Calculated properties

rhombohedral As3 Ga5 P2 (R3m), +2.25% [112̄0] uniaxial strain / DFT-PBEsol / average volume per atom: 21.9 Å3/atom
trigonal N6 Nb3 Ti2 Zr1 (P3m1) / SevenNet-l3i5 (machine-learned potential) / compression modulus: 273 GPa
monoclinic Al1 Ga6 N7 (C2/m), -0.5% (100) biaxial strain / DFT-r2SCAN (remark: doubtful) / electron effective mass m*: 0.27 m0
monoclinic Au1 In1 S3 (Cc), +1.5% (001) biaxial strain, out-of-plane dimension fixed / DFT-PBEsol / calculated band gap: 1.19 eV
TiReS2Te2 (P-6m2) / DFT (LDA) / net magnetic moment μ: 0.02 μ_B/atom
CsCl-type TlI (Pm-3m) / HSE06@PBE / calculated band gap: 2.39 eV [experiment: TlI (Cmcm): band gap = 2.79 eV]
ZnIn4SiN6 (Cm) / SevenNet-0 (machine-learned potential) / average volume per atom: 14.2 Å3/atom
tetragonal Co1 Ni1 Sn1 Zn1 (P4mm), -1.2% (001) biaxial strain / DFT-PBEsol / net magnetic moment μ: 0.17 μ_B/atom